As measured, Cr2O3 (R-3c) has a refractive index of 2.5 (at 589.3 nm, 293 K). Calculations on Cr2O3 (Pbca) with r²SCAN+DMFT at 600 K with no U on the anions, paramagnetic, at long wavelengths yield a long-wavelength refractive index from DMFT of 2.52. With PBEsol+DMFT at 600 K with no U on the anions, paramagnetic, at long wavelengths, we obtain for AuFeO2 (P41212) a long-wavelength refractive index from DMFT of 2.22. Calculations on OV (Pmmn) (double counting: following, bands: r2scan, kelvin: 600, wavelength: 633) with r²SCAN+DMFT at 600 K with no U on the anions, paramagnetic, at long wavelengths yield a long-wavelength refractive index from DMFT of 2.31. Calculations on CrLiO4Pd (P4122) (double counting: following, bands: r2scan, kelvin: 600, wavelength: 633) with r²SCAN+DMFT at 600 K with no U on the anions, paramagnetic, at long wavelengths yield a long-wavelength refractive index from DMFT of 2.69.